DFT results

an orthorhombic (Pca2_1) Hf0.5Zr0.5O2(001) ferroelectric capacitor with W(110) electrodes at zero bias (8 cation planes thick, ordered alloy, bcc W strained to fit the film, abrupt single-domain model, polarization counted from cubic fluorite, with 1/2 O removed and 1/2 F added for each outermost cation at its top interface, polarized away from the top interface) was studied in PBEsol with a finer k-mesh on r²SCAN+rVV10 geometries (remark: not checked against measurements; includes any change in the interface's reconstruction), where its energy change from the stoichiometric interface (relative to O2 and F2 at 0 K, uncorrected) equals 0.65 eV per O replaced.

an orthorhombic (Pca2_1) Hf0.5Zr0.5O2(001) ferroelectric capacitor with Mo(110) electrodes at zero bias (8 cation planes thick, ordered alloy, bcc Mo strained to fit the film, abrupt single-domain model, polarization counted from cubic fluorite, with 1/2 O removed and 1/2 N added for each outermost cation at its top interface, polarized away from the top interface) was studied in PBEsol with a finer k-mesh on r²SCAN+rVV10 geometries (remark: not checked against measurements; includes any change in the interface's reconstruction), where its energy change from the stoichiometric interface (relative to O2 and N2 at 0 K, uncorrected) equals 2.05 eV per O replaced.